Compound, Space group, Functional, Remark, Result
Ba₄Ti₁₁O₂₆, P1, r2SCAN shifted to the HSE06 gap, -, static refractive index n(0) 2.11; ε_inf 4.47; n(589 nm) 2.18; long-wavelength birefringence 0.057; Δn(589 nm) 0.059; Abbe value 25
C₁₄H₈MnN₈, C2/c, r2SCAN+rVV10 shifted to the HSE06 gap, -, static refractive index n(0) 1.77; ε_inf 3.13; n(589 nm) 1.81; long-wavelength birefringence 0.253; Δn(589 nm) 0.284; Abbe value 26
C10H18O7, P21, r2SCAN+rVV10 shifted to the HSE06 gap, -, static refractive index n(0) 1.56; ε_inf 2.42; n(589 nm) 1.57; long-wavelength birefringence 0.029; Δn(589 nm) 0.031; Abbe value 75
K2TbNpO6, Fm-3m, r2SCAN shifted to the HSE06 gap, 4f levels left out, static refractive index n(0) 2.01; ε_inf 4.05; n(589 nm) 2.09; Abbe value 18; absorption threshold for vertical transitions at α = 1 μm⁻¹ 3.95 eV; calculated onset energy in excess of the band gap Eg 0.84 eV
C₁₁H₁₂N₂O₂, P2₁, r2SCAN+rVV10 shifted to the HSE06 gap, -, static refractive index n(0) 1.74; ε_inf 3.02; n(589 nm) 1.78; long-wavelength birefringence 0.295; Δn(589 nm) 0.341; Abbe value 25
(H₃O)₂LiTiF₆, C2/m, r2SCAN+U+rVV10 shifted to the HSE06 gap, -, static refractive index n(0) 1.44; ε_inf 2.07; n(589 nm) 1.45; long-wavelength birefringence 0.042; Δn(589 nm) 0.043; Abbe value 82
Sr3NiOs2O9, P-3m1, r2SCAN+U shifted to the HSE06 gap, -, static refractive index n(0) 2.47; ε_inf 6.10; n(589 nm) 2.80; long-wavelength birefringence 0.006; Δn(589 nm) 0.050; absorption threshold for vertical transitions at α = 1 μm⁻¹ 2.43 eV
SeS2, P1, r2SCAN+rVV10 shifted to the HSE06 gap, -, static refractive index n(0) 2.36; ε_inf 5.59; n(589 nm) 2.53; long-wavelength birefringence 0.296; Δn(589 nm) 0.370; absorption threshold for vertical transitions at α = 1 μm⁻¹ 3.07 eV
Ac₂SnCl₂, P3̄m1, r2SCAN+rVV10 shifted to the HSE06 gap, -, static refractive index n(0) 3.09; ε_inf 9.52; n(589 nm) 2.79; long-wavelength birefringence 0.374; Δn(589 nm) 1.094; absorption threshold for vertical transitions at α = 1 μm⁻¹ 1.14 eV
CsMn₂P₆O₁₈, P1̄, r2SCAN+U shifted to the HSE06 gap, -, static refractive index n(0) 1.68; ε_inf 2.83; long-wavelength birefringence 0.293; Δn(589 nm) 1.154; absorption threshold for vertical transitions at α = 1 μm⁻¹ 1.73 eV; calculated onset energy in excess of the band gap Eg 0.01 eV
Hf₃N₄, R3̄m, r2SCAN shifted to the HSE06 gap, -, static refractive index n(0) 2.84; ε_inf 8.04; n(589 nm) 3.00; long-wavelength birefringence 0.190; Δn(589 nm) 0.210; absorption threshold for vertical transitions at α = 1 μm⁻¹ 2.72 eV
Nb₂F₅, Im3̄m, r2SCAN shifted to the HSE06 gap, -, static refractive index n(0) 2.47; ε_inf 6.08; n(589 nm) 1.64; absorption threshold for vertical transitions at α = 1 μm⁻¹ 1.84 eV; calculated onset energy in excess of the band gap Eg 0.92 eV; absorption threshold for vertical transitions at α = 10 μm⁻¹ 1.84 eV
AgIn(SO₄)₂, R3̄, r2SCAN shifted to the HSE06 gap, -, static refractive index n(0) 1.71; ε_inf 2.93; n(589 nm) 1.73; long-wavelength birefringence 0.017; Δn(589 nm) 0.019; Abbe value 66
K2TlSc3F12, R-3m, r2SCAN shifted to the HSE06 gap, -, static refractive index n(0) 1.48; ε_inf 2.20; n(589 nm) 1.50; long-wavelength birefringence 0.049; Δn(589 nm) 0.053; Abbe value 54
RbUOCl₄, C2/m, r2SCAN+rVV10 shifted to the HSE06 gap, -, static refractive index n(0) 1.78; ε_inf 3.18; n(589 nm) 1.82; long-wavelength birefringence 0.059; Δn(589 nm) 0.068; Abbe value 35
Mg₂MnTe₃, Cc, r2SCAN+rVV10 shifted to the HSE06 gap, -, static refractive index n(0) 2.31; ε_inf 5.34; n(589 nm) 2.45; long-wavelength birefringence 0.013; Δn(589 nm) 0.022; Abbe value 12